First-principles data

[LDA] Co2ZrSi2 (space group I4/mmm), (100) surface, 5.6 Å film (remark: doubtful: it includes the strain energy of another functional's geometry): surface energy per unit area = 3.0 J/m^2
[rVV10] Cr2 P3 W1 (space group #187), substitutional iron impurity at the chromium site, on 1 of 8 sublattice sites: electronic density of states near the Fermi level (within about 0.4 eV) = 0.547 states/eV per atom, spin polarisation in the vicinity of the Fermi level = -1.24 %, largest local spin magnetic moment μ_spin = 1.167 μ_B
[PBE] B2 Fe1 Ni1(010) surface (space group #31), thickness t = 15.6 Å (remark: doubtful): mean nearest-neighbour distance = 1.953 Å, film thickness t from the outermost nuclear positions = 14.44 Å, closest atom–atom distance = 1.800 Å
[PBE] C6 Ta5 Zr1 (space group #164), neutral carbon vacancy (site 2 of 3), 36-atom supercell: electronic density of states near the Fermi level (within about 0.4 eV) = 0.295 states/eV per atom
[PBEsol] karelianite (V2O3), (0001)-oriented surface, thickness t = 7.1 Å (remark: doubtful): mean nearest-neighbour distance = 1.851 Å, film thickness t from the outermost nuclear positions = 5.774 Å, closest atom–atom distance = 1.741 Å
[PBE+D3(BJ)] 1T-HfS2, 2D sheet, 4 ML: electron affinity χ = 5.2 eV
[PBE] Au1 Cu1 Sn2(001) surface (space group #58), thickness t = 6.6 Å: surface energy per unit area = 0.7 J/m^2
[HSE06] WZ AlAs(11-20) surface, thickness t = 12.0 Å: calculated direct band gap = 2.286 eV; vs observed: bulk AlAs (F-43m): smallest direct gap 2.9 eV (300 K)
[PET-MAD-S 1.6 (machine-learned potential)] Al4 Ga1 In1 N6 (space group #8): bulk modulus B = 189 GPa
[PBEsol] ordered LiZnAs0.75P0.25 (space group #215): cell length a = 5.829 Å
[SevenNet-0 (machine-learned potential)] Cl1 Mg2 N1 (space group #166), neutral magnesium vacancy, 28-atom simulation cell, with respect to the elemental phases: defect formation enthalpy ΔHf = 4.3 eV
[WC] Mg7V (space group Fm-3m), Na substituting for Mg (next to 12 Mg), 14.3% Na (remark: not the ground state): electronic density of states near the Fermi level (within about 0.4 eV) = 0.608 states/eV per atom, spin polarisation in the vicinity of the Fermi level = -2.17 %, net spin magnetic moment per cell = 2.818 μ_B, largest local spin magnetic moment μ_spin = 2.674 μ_B